Simulation summary

Q: What does r2SCAN give for K3Au5In (space group Imma, orthorhombic)?
A: The formation energy is -0.38 eV per atom.

Task: estimate the r2SCAN result for K2ErIO6 (space group R-3m, rhombohedral).
Answer: formation energy -1.83 eV per atom

Q: What does r2SCAN+rVV10 give for TlAc3Se2 (space group Immm, orthorhombic)?
A: The formation energy is -1.62 eV per atom.

Task: estimate the r2SCAN+U result for Tl2PuCl6 (space group P2_1/c, monoclinic).
Answer: formation energy -1.71 eV per atom

Q: What does r2SCAN+rVV10 give for Rb4InAsCl12 (space group P4/mmm, tetragonal)?
A: The formation energy is -1.65 eV per atom.

Task: estimate the r2SCAN result for Ta2Mo13 (space group P-1, triclinic).
Answer: formation energy -0.07 eV per atom

Q: What does r2SCAN give for Yb2YTaO7 (space group Cmcm)?
A: The formation energy is -3.52 eV per atom.

Task: estimate the r2SCAN result for Ca3IrC4 (space group C2/m, monoclinic).
Answer: formation energy -0.29 eV per atom

Task: estimate the r2SCAN+rVV10 result for Na3Sc3PaSe8 (space group R-3m, rhombohedral).
Answer: formation energy -1.78 eV per atom

Q: What does r2SCAN give for Sc4RuIr3 (space group I4/mmm, tetragonal)?
A: The formation energy is -1.02 eV per atom.

Q: What does r2SCAN give for body-centered cubic Pb?
A: The formation energy is 0.04 eV per atom.

Task: estimate the r2SCAN result for Co2MnIn (space group P4/mmm, tetragonal).
Answer: formation energy 0.03 eV per atom

Task: estimate the r2SCAN result for Zr3Ni4Bi2Sb2 (space group I-42m, tetragonal).
Answer: formation energy -0.58 eV per atom

Q: What does r2SCAN give for Rh2AuSi4 (space group R-3m, rhombohedral)?
A: The formation energy is -0.38 eV per atom.

Task: estimate the r2SCAN+rVV10 result for C12H12Br2Cl2CuN2 (space group P-1, triclinic).
Answer: formation energy -0.12 eV per atom

Task: estimate the r2SCAN result for CrIr4 (space group I4/m, tetragonal).
Answer: formation energy -0.15 eV per atom